Calculated properties

We ran r²SCAN-D4//ωB97X-D3(BJ) on gaseous AlMe2(OAc) (name: (acetato)dimethylaluminium) (remark: not checked against measurements; the ion is at best metastable) and found that its EA_ad is -0.13 eV and its vertical detachment energy of the anion is 1.24 eV.
We ran CCSD(T)//ωB97X-D3(BJ) on gaseous Nb(NtBu)H (name: (tert-butylimido)hydridoniobium) (remark: not checked against measurements; a ground state's spin is unsure) and found that its EA_ad is 0.81 eV and its vertical detachment energy of the anion is 1.11 eV.
When gaseous B(tBu)Cl2 (name: (tert-butyl)dichloroborane) is calculated with B2GP-PLYP-D3(BJ)//ωB97X-D3(BJ) (remark: not checked against measurements), the EA_ad is 0.16 eV and the vertical detachment energy of the anion is 1.21 eV.
We ran ωB97M-V//ωB97X-D3(BJ) on gaseous InCl(SMe) (name: chloro(methanethiolato)indium) (remark: not checked against measurements) and found that its EA_ad is 2.83 eV.
We ran CCSD(T)//ωB97X-D3(BJ) on gaseous CrO (name: chromium monoxide) (remark: not checked against measurements; a ground state's spin is unsure) and found that its EA_ad is 1.15 eV.
We ran r²SCAN-D4//ωB97X-D3(BJ) on gaseous CuI2 (name: copper diiodide) (remark: not checked against measurements; the double hybrid and the other functionals disagree) and found that its EA_ad is 3.56 eV.
When gaseous SiHCl2I (name: dichloroiodosilane) is calculated with ωB97M-V//ωB97X-D3(BJ) (remark: not checked against measurements), the EA_ad is 0.93 eV and the vertical detachment energy of the anion is 2.62 eV.
When gaseous BeF2 (name: beryllium difluoride) is calculated with CCSD(T)//ωB97X-D3(BJ) (remark: not checked against measurements; the ion is at best metastable), the EA_ad is -0.13 eV and the vertical detachment energy of the anion is 0.52 eV.
When gaseous InMe(NH2) (name: amido(methyl)indium) is calculated with PBE0-D3(BJ)//ωB97X-D3(BJ) (remark: not checked against measurements; a structure keeps a stray imaginary mode), the EA_ad is 1.39 eV and the vertical detachment energy of the anion is 1.61 eV.
When gaseous Te(SMe) (name: (methanethiolato)tellurium) is calculated with ωB97M-V//ωB97X-D3(BJ) (remark: not checked against measurements), the EA_ad is 1.92 eV.
We ran ωB97M-V//ωB97X-D3(BJ) on gaseous Al(CH2Ph)Cl2 (name: (benzyl)dichloroaluminium) (remark: not checked against measurements) and found that its EA_ad is 0.94 eV and its vertical detachment energy of the anion is 2.06 eV.
When gaseous CF3CCH2 is calculated with ωB97M-V//ωB97X-D3(BJ) (remark: not checked against measurements), the EA_ad is 1.96 eV.
We ran B2GP-PLYP-D3(BJ)//ωB97X-D3(BJ) on gaseous Mn(CO)3 (name: tricarbonylmanganese) (remark: not checked against measurements; spin-contaminated; a ground state's spin is unsure) and found that its EA_ad is 0.64 eV.
We ran B2GP-PLYP-D3(BJ)//ωB97X-D3(BJ) on gaseous GaMe2(OMe) (name: methoxodimethylgallium) (remark: not checked against measurements; the ion is at best metastable) and found that its EA_ad is -0.04 eV and its vertical detachment energy of the anion is 0.88 eV.
We ran ωB97M-V//ωB97X-D3(BJ) on gaseous Ge(hfac) (name: (hexafluoroacetylacetonato)germanium) (remark: not checked against measurements; a ground state's spin is unsure) and found that its EA_ad is 1.55 eV.
We ran B2GP-PLYP-D3(BJ)//ωB97X-D3(BJ) on gaseous CH3Cl (name: chloromethane) (remark: not checked against measurements) and found that its AEA to a weakly bound anionic complex of fragments is 0.22 eV and its anion VDE (anion is a weakly bound complex of fragments) is 3.69 eV.
When gaseous ZnCpEt (name: (cyclopentadienyl)(ethyl)zinc) is calculated with r²SCAN-D4//ωB97X-D3(BJ) (remark: not checked against measurements; the ion is at best metastable), the EA_ad (rearranged anion structure) is -0.04 eV and the vertical detachment energy of the isomerized anion is 0.97 eV.
When gaseous (CH3)2NCH2C(CH3)2 is calculated with ωB97M-V//ωB97X-D3(BJ) (remark: not checked against measurements), the EA_ad is 0.11 eV.
We ran PBE0-D3(BJ)//ωB97X-D3(BJ) on gaseous GeMe3Br (name: bromotrimethylgermane) (remark: not checked against measurements; the ion is at best metastable; a dipole-bound anion wouldn't show in this basis) and found that its AEA to a weakly bound anionic complex of fragments is -0.15 eV.
When gaseous SeO2F2 (name: difluorodioxoselenium) is calculated with B2GP-PLYP-D3(BJ)//ωB97X-D3(BJ), the EA_ad is 2.87 eV.
We ran CCSD(T)//ωB97X-D3(BJ) on gaseous TiHCl (name: chlorohydridotitanium) (remark: not checked against measurements; a ground state's spin is unsure) and found that its EA_ad is 0.86 eV and its vertical detachment energy of the anion is 1.01 eV.
We ran ωB97M-V//ωB97X-D3(BJ) on gaseous SiH(NMe2) (name: (dimethylamido)hydridosilicon) (remark: not checked against measurements; more diffuse functions might bind the anion more; the ion is at best metastable) and found that its EA_ad is -0.02 eV and its vertical detachment energy of the anion is 0.14 eV.
When gaseous Ta(vinyl)F3 (name: trifluoro(vinyl)tantalum) is calculated with ωB97M-V//ωB97X-D3(BJ) (remark: not checked against measurements), the EA_ad is 1.28 eV.
We ran r²SCAN-D4//ωB97X-D3(BJ) on gaseous HNCO (name: isocyanic acid) (remark: this method's mean absolute error is over its lab check's limit; the ion is at best metastable) and found that its EA_ad is -0.41 eV.
When gaseous WCp2H2 (name: bis(cyclopentadienyl)dihydridotungsten) is calculated with r²SCAN-D4//ωB97X-D3(BJ) (remark: not checked against measurements; the ion is at best metastable), the EA_ad is -0.63 eV and the vertical detachment energy of the anion is 0.72 eV.
When gaseous Rh(PMe3) (name: (trimethylphosphine)rhodium) is calculated with ωB97M-V//ωB97X-D3(BJ) (remark: not checked against measurements; unsure, as CCSD(T) disagrees; more diffuse functions might bind the anion more; the ion is at best metastable), the EA_ad is -0.02 eV and the vertical detachment energy of the anion is 0.12 eV.
When gaseous BMe2(OAc) (name: (acetato)dimethylborane) is calculated with PBE0-D3(BJ)//ωB97X-D3(BJ) (remark: not checked against measurements; the ion is at best metastable; a dipole-bound anion wouldn't show in this basis), the EA_ad is -0.28 eV.
We ran PBE0-D3(BJ)//ωB97X-D3(BJ) on gaseous N(OH) (name: hydroxonitrogen) (remark: not checked against measurements; more diffuse functions might bind the anion more; the ion is at best metastable) and found that its EA_ad is -0.32 eV and its vertical detachment energy of the anion is -0.07 eV.
When gaseous GaMe2(NH2) (name: amidodimethylgallium) is calculated with r²SCAN-D4//ωB97X-D3(BJ) (remark: not checked against measurements; the ion is at best metastable), the EA_ad is -0.18 eV and the vertical detachment energy of the anion is 0.49 eV.
When gaseous C4F7O (SMILES F[C]1OC(F)(F)C(F)(F)C1(F)F) is calculated with ωB97M-V//ωB97X-D3(BJ) (remark: not checked against measurements), the EA_ad is 2.34 eV.
We ran r²SCAN-D4//ωB97X-D3(BJ) on gaseous GaMe(NH2)2 (name: diamido(methyl)gallium) (remark: not checked against measurements; the ion is at best metastable) and found that its EA_ad is -0.18 eV and its vertical detachment energy of the anion is 0.37 eV.
When gaseous ZnMe(OMe) (name: methoxo(methyl)zinc) is calculated with CCSD(T)//ωB97X-D3(BJ) (remark: not checked against measurements; the ion is at best metastable), the EA_ad is -0.16 eV and the vertical detachment energy of the anion is 0.67 eV.